We ran HSE06 on the (11-20) surface of Cs3F2Cl (P-3m1) (11.0 Å film) and found that its ionisation energy is 5.96 eV. We ran r²SCAN+SOC on the (101) facet of Zr₃Ti₂Ag (P4/mmm, tetragonal) (11.9 Å film) and found that its work function φ is 3.54 eV. When Mg replacing Na in NaO₄I (C2/c, monoclinic) (1 in 4) is calculated with PET-OMAD-S (machine-learned potential), the substitutional energy is -1.70 eV. When Co₃Pt₅ (P4/mmm, tetragonal) is calculated with MEAM (force field) (remark: without LO-TO splitting), the top zone-centre optical mode is 215 1/cm. When vanadium replacing W (6-fold site) in W₂Mo₄C₅Si (P3m1, trigonal) (16.7% V) is calculated with r2SCAN, the cell length a is 2.921 angstrom, the c-axis lattice parameter is 17.86 angstrom, the mean distance between the dopant and its 6 nearest neighbours is 2.186 angstrom and the change in cell volume per atom is -0.628 %. When Ni₆In₂N (Fm3̄m, cubic) is calculated with PBEsol+DMFT, the highest long-lived on-site d-electron moment in the paramagnetic (PM) phase is 0.071 Bohr magnetons, the largest equal-time local magnetic moment of any d shell is 1.025 Bohr magnetons and the quasi-particle mass in units of the bare band mass is 1.471. When BaSr2CaSb2O (I4mm) is calculated with MACE-MPA-0 (machine-learned potential), the Debye temperature Θ_D from the average sound velocity is 227.8 K. When the (100) surface of Hf2TiSi2 (P4/mbm) (10.1 Å film) is calculated with HSE06, the average DOS within approximately ±0.2 eV of the Fermi level is 0.623 states/eV per atom. We ran HSE06 on CsBiSTe (R3m, rhombohedral) and found that its electron effective mass is 0.19 m_0. When a neutral O-site vacancy (next to 1 Cd, 1 Mg and 2 Sn) in Mg₃CdSn₂O₈ (C2/m, monoclinic) (28-atom cell) is calculated with GW (G₀W₀@r²SCAN), the computed width of the largest electronic gap close to E_F is 2.384 eV and the computed energy of the lowest unoccupied state relative to the highest occupied state is 2.384 eV. When the (010) facet of PbSn₅Se₆ (C2/m, monoclinic) (6.3 Å film) is calculated with HSE06, the work function φ is 4.44 eV. We ran HSE06 on the (010) facet of HfCo₆Ga₅ (Cmmm, orthorhombic) (18.3 Å film) and found that its magnetic moment per atom is 0.62 Bohr magnetons per atom. When Se replacing S (site 1 of 3) in La₃MnGaS₇ (P6₃, hexagonal) (1 in 14) is calculated with PBEsol (remark: not the ground state), the net spin magnetization integrated over the cell is 10 Bohr magnetons and the largest on-site spin moment is 4.187 Bohr magnetons. When an isolated sheet of V₂Se (P4/nmm, tetragonal) (1 layer) is calculated with LDA+SOC, the average DOS within approximately ±0.2 eV of the Fermi level is 0.861 states/eV per atom. We ran WC on the (110) facet of TaMn₂Ge (Fm3̄m, cubic) (4.2 Å film) and found that its average DOS within approximately ±0.2 eV of the Fermi level is 0.963 states/eV per atom, its spin polarisation of the electronic states near the Fermi level is -7.84 % and its largest on-site spin moment is 2.660 Bohr magnetons. We ran r²SCAN+rVV10 on the (110) facet of MnAgZn (P4/nmm, tetragonal) (5.9 Å film) and found that its average DOS within approximately ±0.2 eV of the Fermi level is 0.520 states/eV per atom. When the (010) facet of CaMgAuIn (Cmc2₁, orthorhombic) (15.6 Å film) is calculated with PBEsol, the work function φ is 2.87 eV. When Au₄GeBi₂ (P2₁/m, monoclinic) is calculated with PBEsol, the cell length a is 6.710 angstrom, the lattice parameter b is 6.145 angstrom and the c-axis lattice parameter is 7.622 angstrom. When Nb replacing Al in A15 Mo₃Al (Pm3̄n, cubic) (1 in 8) is calculated with LAK (remark: doubtful: it includes the strain energy of another functional's geometry), the substitutional energy is 1.70 eV. When the (001) facet of Sc₃Se₂S (Immm, orthorhombic) (5.7 Å film) is calculated with PBEsol, the computed band gap is 0.00 eV. We ran r²SCAN+rVV10 on the (101) facet of Zr₄NiGa (P4/mcc, tetragonal) (4.1 Å film) and found that its surface energy γ is 1.96 J/m2. We ran r2SCAN on TmAu₂ (I4/mmm, tetragonal) and found that its magnetic moment per atom is 0.53 Bohr magnetons per atom. When orthorhombic CaF₂ is calculated with SevenNet-l3i5+D3(BJ) (machine-learned potential), the formation energy from the elements is -4.01 eV per atom. As measured, CaF2 (Fm-3m) has a formation enthalpy of -290.3 kcal/mol. We ran TM on a neutral C interstitial in Y3Co2Al9 (Immm) (28-atom cell, from the pure elements) (remark: doubtful: it includes the strain energy of another functional's geometry) and found that its formation enthalpy is 0.27 eV.